- iron (space group Fm-3m), UUDD spin arrangement: AM05 electronic density of states near the Fermi level (within about 0.4 eV) 1.379 states/eV per atom, largest local spin magnetic moment μ_spin 1.218 μ_B [experiment: Fe (fcc, Fm-3m): ordered moment 0.7 μB (for Fe, metastable fcc phase)]
- Ga2Si2S7 (space group C2/m): r2SCAN meta-GGA mass density 2.918 g/cm^3, avg. NN distance r_NN 2.160 angstrom, a 9.318 angstrom, length of lattice vector b 9.569 angstrom, lattice constant c 6.069 angstrom, lattice angle β of the conventional cell 117.9 degrees
- HgF (space group I4/mmm), at 0.5 GPa: GW (G₀W₀@r2SCAN) calculated E_gap 3.47 eV
- RbCr5S8 (space group C2/m), +1% biaxial strain in the (001) plane: r2SCAN meta-GGA largest local spin magnetic moment μ_spin 3.085 μ_B, total energy per atom referenced to zero strain 1.626 meV/atom, average in-plane stress (tensile positive) 1.420 GPa
- Nb5VCoAu (space group Pmm2): DFT (PBEsol) calculated E_gap 0.00 eV
- Ni2CuTe6 (space group C2/m): rVV10 wavenumber of the lowest-lying optical phonon at the Brillouin zone centre (negative if imaginary) 40.83 1/cm
- D019 Fe3Ga, +3% biaxial strain in (0001), no Poisson relaxation: AM05 net spin moment 1.67 μB/atom
- CeAuOS (space group Cmme): r2SCAN meta-GGA largest local spin magnetic moment μ_spin 0.909 μ_B
- Fe8Co4GaGe3 (space group P-43m): r2SCAN meta-GGA K_0 180 GPa
- HfV2WO10 (space group P4), pressure: 5 GPa: r2SCAN meta-GGA mean atomic volume 12.2 Å3/atom
- La3Sn4Ge2 (space group C2/m): HSE06 hybrid DFT calculated E_gap 0.00 eV
- CaAgBi (space group P63mc), pressure: 6 GPa: WC calculated E_gap 0.00 eV
- Nb8Cr (space group I4/mmm): BEEF-vdW electronic density of states near the Fermi level (within about 0.2 eV) 1.378 states/eV per atom
- Co3Pd5 (space group P4/mmm), +3% biaxial strain in the (001) plane: PET-OMat-S (machine-learned potential) mean atomic volume 14.1 Å3/atom
- Cu6PbWSe8 (space group F-43m): HSE06 hybrid DFT calculated E_gap 0.42 eV
- Sc5MnPd4 (space group P4/mmm), spin polarisation off: DFT (PBEsol) mean atomic volume 16.9 Å3/atom